{"formula": "α-cristobalite SiO2(101) with 4.9 single silanols per nm²", "case": "surface O atom (bonded to H and Si, and to Al of the adsorbate; donating an H bond to O; 0.1 Å below the adsorbate-free surface's top heavy atom) beside intact adsorbed AlMeCl2, coverage 0.61 per nm²", "xc": "r2SCAN ΔSCF on r2SCAN+rVV10 geometries", "remark": "its lab check passed, but had no case like this", "O 1s core-electron binding energy (CEBE) from the adsorbate-free substrate's vacuum level on a scale anchored to one measured line [eV]": 539.86, "O 1s relative binding energy (substrate line set to zero) [eV]": 1.89, "initial-state part of BE(O 1s) − BE(substrate O 1s) [eV]": 1.68, "final-state (screening) contribution to the O 1s binding energy shift from the substrate line [eV]": 0.21}